Computed values

Crystal, Symmetry, Case, Theory, Lateral strain in the [1-10] direction at 1% elongation [%], Lateral strain in the [1-10] direction at 2.5% elongation [%], Lateral strain in the [1-10] direction at 5% elongation [%], Lateral strain in the [1-10] direction at 7.5% elongation [%], Lateral strain in the [1-10] direction at 10% elongation [%], Lateral strain in the [1-10] direction at 12.5% elongation [%]
cubic GaAs, "F-43m, #216", under [111] uniaxial tensile stress, DFT-r2SCAN, -0.2, -0.4, -0.7, -1.0, -1.2, -1.3